{"formula": "AuAgPd₃Sr", "sg": "P-6m2, #187", "xc": "DFT-r2SCAN", "permittivity at 633 nm (ε1)": -3.7, "permittivity at 633 nm (ε2)": 19}
{"formula": "ZnSr₃O₄", "sg": "Cmmm, #65", "xc": "DFT-r2SCAN", "gap slope with pressure [meV/GPa]": 65.9, "calculated gap slope with log volume [eV]": -4.90, "hydrostatic bulk modulus [GPa]": 74.3}